With r2SCAN, we obtain for Ag1 Sn3 Ti5 (P63/mcm) a volume of 18.5 Å³/atom.
With r2SCAN+rVV10, we obtain for Y6MnBr10 (P-1) a volume of 30.5 Å³/atom.
With r2SCAN, we obtain for As1 La3 O7 (Cmcm) a volume of 14.5 Å³/atom.
With r2SCAN, we obtain for Cu1 La1 Ru1 (Imma) a volume of 18.1 Å³/atom.
With r2SCAN, we obtain for Cu3 Ga1 Y4 (R-3m) a volume of 21.3 Å³/atom.
Calculations on Co1 Sb1 Te3 (Pnma) with r2SCAN+rVV10 yield a volume of 26.2 Å³/atom.
With r2SCAN+rVV10, we obtain for As1 I6 Mg1 Rb1 (P312) a volume of 42.2 Å³/atom.
Calculations on Hf1 Ru3 Ti2 (P4/mmm) with r2SCAN yield a volume of 15.2 Å³/atom.
Calculations on Al1 Ge5 Zr3 (Amm2) with r2SCAN yield a volume of 18.2 Å³/atom.
Calculations on Ca2 La1 Na1 O4 (P2/m) with r2SCAN yield a volume of 14.7 Å³/atom.
With r2SCAN+U, we obtain for Ni1 O10 P2 Ti2 (P21/c) a volume of 11.5 Å³/atom.
Calculations on Cr1 Te8 Zr3 (R-3m) with r2SCAN+rVV10 yield a volume of 30.8 Å³/atom.
Calculations on Cu1 F8 Mn1 Na2 (Cmmm) with r2SCAN+U yield a volume of 12.7 Å³/atom.
With r2SCAN+U, we obtain for Ba2 O5 Ti2 (Pmmm) a volume of 14.4 Å³/atom.
Calculations on C22H40N10O8 (P-1) with r2SCAN+rVV10 yield a volume of 8.5 Å³/atom.
With r2SCAN, we obtain for Ru3 Sc2 W1 (P-3m1) a volume of 15.6 Å³/atom.
Calculations on Ag3 Br6 I1 (P21) with r2SCAN+rVV10 yield a volume of 30.6 Å³/atom.
With r2SCAN, we obtain for Y3 Zn4 Zr1 (P4/mmm) a volume of 21.5 Å³/atom.
With r2SCAN, we obtain for F2 Np2 O5 Rb3 (I4/mmm) a volume of 18.3 Å³/atom.
Calculations on Bi1 La6 Si2 Te3 (C2/m) with r2SCAN+rVV10 yield a volume of 33.4 Å³/atom.
Calculations on Ti3CoIr2GaAl2 (Amm2) with r2SCAN yield a volume of 14.6 Å³/atom.
With r2SCAN, we obtain for Na1 O4 Si1 Tl1 (Pnma) a volume of 12.9 Å³/atom.
Calculations on Zr4Al11Ge (Pmmm) with r2SCAN yield a volume of 17.2 Å³/atom.
With r2SCAN, we obtain for CrNi2Pd9 (P4/mmm) a volume of 14.2 Å³/atom.
With r2SCAN+rVV10, we obtain for K2BiCrSe4 (P2/m) a volume of 26.8 Å³/atom.
With r2SCAN, we obtain for Ti4NbCo (C2/m) a volume of 16.0 Å³/atom.
With r2SCAN, we obtain for Be1 Ca1 F5 Na1 (C2/c) a volume of 13.5 Å³/atom.
With r2SCAN, we obtain for Ag3 Au1 (Pmmn) a volume of 17.4 Å³/atom.
With r2SCAN, we obtain for Al2 Co1 Cu1 Rh2 Ti2 (P-4m2) a volume of 13.6 Å³/atom.
Calculations on At1 Br8 Tl5 (I-4) with r2SCAN+rVV10 yield a volume of 33.9 Å³/atom.
Calculations on Pt2 Sc1 Y1 (P21/m) with r2SCAN yield a volume of 19.8 Å³/atom.
Calculations on KAg2Hg2F7 (Imm2) with r2SCAN yield a volume of 16.9 Å³/atom.